Computed values

WC predicts that hexagonal HfN in P63/mmc has an average DOS within approximately ±0.2 eV of the Fermi level of 0.262 states/eV per atom and an average electron speed at the Fermi level of 5.263 10⁵ m/s.

PBEsol predicts that orthorhombic Ba2YAlO5 in Imma (remark: without LO-TO splitting) has a highest optical phonon frequency at Γ of 773 cm-1.

rVV10 gives trigonal Mg3Cu2ZnSi2 in P3m1 an average volume per atom of 17 Å3/atom.

r²SCAN predicts that orthorhombic InGaAl2Sb4 in Pmm2 has a lowest zone-centre optic mode frequency (negative when imaginary) of 46.99 cm-1, a directionally averaged lattice thermal conductivity κ_L at room temperature of 19.87 W/m-K and a mean phonon thermal conductivity κ_ph at room temperature, excluding phonon-isotope scattering of 20.09 W/m-K.